Within DFT (LDA), monoclinic (P21/c) HfO2 with Al on 9.38% of the cation sites and V on 9.38% of the cation sites (stress-free, one quasi-random Hf26Al3V3O64 cell) (remark: not checked against measurements) is found to have a mean optical permittivity of 5.29.
Within r²SCAN+rVV10, Be+Ti co-substituted AlN in the zinc blende structure (cation site fractions: Be 16.7%, Ti 16.7%) (cell and ions relaxed to zero stress, single Al32Be8Ti8N48 SQS cell) (remark: not checked against measurements) is found to have a lattice constant a of 4.347 Å.
Within DFT-HSE06, a nitrogen substitutional on oxygen adjacent to a magnesium substitutional on aluminum in sapphire (aluminum(III) oxide) (charge -1, spin 1/2, about C1 symmetry, nucleus: O with 4 Al at 1.85 to 1.98 Å, 2.63 Å from the atom with the most spin) is found to have an isotropic ¹⁷O hyperfine coupling a of -9.69 MHz, an axial ¹⁷O hyperfine coupling b (A∥ = a + 2b) of -5.52 MHz, a quadrupole coupling eQVzz/h of ¹⁷O of 2.44 MHz, a field-gradient asymmetry η of 0.49, a net spin on the atom (in its Voronoi cell) of 0.030 electrons and a net s spin on the atom (in its PAW sphere) of 0.001 electrons.
CH3 on (CH3)3CN/Mo(321) at a precoverage of 3.0 (CH3)3CN/nm² (in-plane cell area 1.67 nm²) was studied in rev-vdW-DF2 (remark: the layer has a lower arrangement that the search missed; the search may have missed a lower arrangement of the layer), where its shortest bond from adsorbate C to surface Mo equals 2.26 Å and its longest C-H bond length within the adsorbate equals 1.12 Å.
wet-chemical Si-Si bond oxidation by aqueous peracetic acid in a SiF3-SiH(SiH3)2 cluster representing silicon (3 additional explicit water molecules, 1 M etchant, stepwise oxidation) was studied in PBE0-D3(BJ)/SMD//B3LYP-D4 (remark: this method missed its lab check), where its Gibbs energy barrier at 25 °C (largest rise from the reactants or any minimum reached first) equals 39.3 kJ/mol and its log10 of the Eyring rate per bond in s⁻¹ (25 °C, 1 mol/L of etchant) equals 5.9.
Within r²SCAN+rVV10, C2H4 adsorbate on the clean (111) surface of nickel (undissociated, 1.20 molecules/nm²) (remark: this method missed its lab check) is found to have an adsorption energy (negative if bound) of -1.29 eV.
A Hf atom (bonded to 4 F, and to 2 N of the surface) of intact adsorbed HfF4 on amorphous Si2N2O with 1.7 NH2, 3.4 OH and 3.4 NH per nm² (coverage 0.85 per nm²) was studied in PBEsol ΔSCF on r²SCAN+rVV10 geometries (remark: its lab check passed, but had no case like this; one small patch, and a learned potential made the glass; the surface is metastable, as it has a lower form; its calibration, in a metal, may not carry over; less sure for a transition metal in a compound), where its core-level Hf 4f7/2 binding energy (from the vacuum level of the adsorbate-free surface, calibrated to one measured line) equals 21.85 eV.
Within DFT-r2SCAN, substitutional Nb on the Si site at a perfect 60° dislocation in elemental silicon (Si) (Fd-3m, cubic) (Burgers vector 1/2⟨110⟩, line along ⟨110⟩, glide plane (111), core structure: glide set, with a 5/7 ring and its core atoms paired along the line, one defect per 15.4 Å of line) (remark: this method missed its lab check) is found to have a binding energy to the dislocation (positive if they attract, charge +1) of 1.88 eV and a binding energy to the dislocation (positive if they attract, charge 0) of 1.74 eV.
The band of the bend of OH bonded to Si (mixed with the Si-O stretch of OH bonded to Si; the 3rd highest in wavenumber of 3 such; 2 modes per cell) at the reacting site before the step Sn-O-H* + HfCl4 → Sn-O-HfCl3* + HCl (earlier: SnCl4 binds at O-H and loses Cl as HCl, then H2O replaces the grafted group's Cl with OH, releasing HCl (three times)) on α-cristobalite SiO2(101) with 4.9 single silanols per nm² (1.6 nm² cell) was studied in DFT-PBEsol (remark: not checked against measurements), where its infrared intensity (per cell, field normal to the surface) equals 60 km/mol.
Within PBEsol on r²SCAN geometries, Re migration by the interstitial mechanism in TiSi2 (Fddd) (axes a < b < c) (remark: not checked against measurements) is found to have a migration barrier (along [1-10]) of 1.05 eV, a migration barrier (in all three dimensions) of 1.08 eV, a solution energy at the highest saddle (against bulk Re) of 4.16 eV, an energy of the true interstitial above the lowest form, where it takes a host atom's site of 0.24 eV and a migration barrier as a true interstitial, never resting on a host atom's site of 0.83 eV.
Within ωB97X-D3(BJ), the reactant complex of the gas-phase protolysis Ir(acac)3 + CH3OH → Ir(CH3O)(acac)2 + Hacac (singlet; Hacac: acetylacetone (enol), acac: acetylacetonate) is found to have a H-O distance (bond that the reaction forms) of 1.93 Å and a H-O Mayer bond order (bond that the reaction forms) of 0.03.
Within harmonic transition-state theory on rev-vdW-DF2, CH2C(CH2)N* → CH2C(CH)N* + H* on Al/Cu-terminated η2-CuAl(001) (axes b < c < a) (remark: this method missed its lab check on barriers) is found to have a log10 of the forward rate constant in s⁻¹ (200 °C) of -6.6, a log10 of the forward rate constant in s⁻¹ (300 °C) of -3.1 and a log10 of the forward rate constant in s⁻¹ (400 °C) of -0.7.